Computed values

At the r²SCAN level, CaAg$_{2}$Au (space group I4/mmm, tetragonal) shows a cell volume per atom of 20 A^3/atom.
At the r²SCAN level, La7InNb24O72 (space group P1) shows a cell volume per atom of 14 A^3/atom.